According to r2SCAN, a Ga atom (neighbours O at 1.87, 1.91, 1.92, 1.92 and 2.17 Å; nearest metal Ga at 2.94 Å; 3.84 Å from the defect) at interstitial H (charge +1; as a hydroxyl; nearest metals In at 2.3 Å, In at 2.6 Å, In at 2.7 Å, In at 2.7 Å and Ga at 3.0 Å) in a-InGaO (In:Ga = 2:1) (remark: not checked against measurements; a learned potential made the glass; without the cell's charged background, about 0.2 eV higher per unit of positive charge; with the core hole its sign may differ) has a Ga 1s BE shift (initial state only) vs. mean Ga BE of the defect-free film of 0.05 eV and a Ga 1s binding energy shift without final-state effects, relative to the same atom in the absence of the defect of 0.37 eV. At the r2SCAN level, a Ga atom (bonded to 4 O; 3.05 Å from the defect) at interstitial H (charge -1; as a hydroxyl; nearest metals Zn at 2.3 Å, Ga at 2.3 Å, Ga at 2.4 Å, Ga at 2.7 Å and Ga at 3.0 Å) in amorphous Ga-Zn oxide (Ga:Zn = 5:1) (remark: not checked against measurements; a learned potential made the glass; metals trap two of the electrons; includes a lasting rearrangement of the glass; without the cell's charged background, about 0.2 eV higher per unit of positive charge; with the core hole its sign may differ) shows a Ga 1s BE shift (initial state only) vs. mean Ga BE of the defect-free film of 0.10 eV and a Ga 1s binding energy shift without final-state effects, relative to the same atom in the absence of the defect of -0.08 eV. According to r2SCAN, a Ga atom (bonded to 4 O; 3.70 Å from the defect) at interstitial H (charge -1; as H on metal; nearest metals Ga at 1.6 Å, Ga at 2.9 Å, In at 3.4 Å, In at 3.4 Å and Ga at 3.5 Å) in a-InGaO (In:Ga = 1:5) (remark: not checked against measurements; a learned potential made the glass; usually not the lowest form at this charge; without the cell's charged background, about 0.2 eV higher per unit of positive charge; with the core hole its sign may differ) has a Ga 1s BE shift (initial state only) vs. mean Ga BE of the defect-free film of 0.30 eV and a Ga 1s binding energy shift without final-state effects, relative to the same atom in the absence of the defect of -0.03 eV. According to r2SCAN, a Ga atom (bonded to 4 O and 1 H; to 4 O without the defect; 1.75 Å from the defect) at an O vacancy with one H 3.9 Å away (charge -1; as H on metal; the missing O was bonded to 1 In, 2 Ga and 1 Zn; the metals nearest to the vacant site are Ga at 1.8 Å, In at 2.0 Å, In at 2.2 Å, Zn at 2.5 Å and In at 3.2 Å) in a-In–Ga–Zn–O with cation ratio In:Ga:Zn = 1:2:1 (remark: not checked against measurements; a learned potential made the glass; the structure isn't a minimum in HSE06; metals trap two of the electrons, and in HSE06 such forms are almost never as stable as charge +1; without the cell's charged background, about 0.2 eV higher per unit of positive charge; with the core hole its sign may differ) has a Ga 1s BE shift (initial state only) vs. mean Ga BE of the defect-free film of -0.29 eV and a Ga 1s binding energy shift without final-state effects, relative to the same atom in the absence of the defect of -0.03 eV.